[r²SCAN molecular dynamics] AlN in P6₃mc, recoil event initiated on the aluminum sublattice, wurtzite structure, bonded to 4 N, 192-atom cell at 0 K, kicked along [-0.52 1 -0.48 0.13], 41° from pointing at a bonded neighbour, on a line that passes 0.4 Å from the Al atom 3.1 Å ahead, one trajectory after a recoil of 61.6 eV: final number of aluminum vacancies (V_Al) = 1, final number of nitrogen vacancies (V_N) = 0.00, residual misplaced atom count (interstitial, shifted or anti-site) = 2, N_repl (same-species replacements) = 0.00, final PKA distance d_final from its starting site = 3.8 Å